{"formula": "Na3Cl2I", "sg": "P-3m1, #164", "xc": "LDA", "formation energy [eV per atom]": -1.81}
{"formula": "Hf4Co7Ge6", "sg": "Im-3m, #229", "case": "+1.2% (110) biaxial strain", "xc": "PBEsol", "density [g/cm³]": 10.98, "mean distance to the nearest neighbour [Å]": 2.478, "shortest distance from Co to its first shell of neighbours [Å]": 2.381, "longest distance from Co to its first shell of neighbours [Å]": 2.499, "strain normal to the (110) plane [%]": -0.719}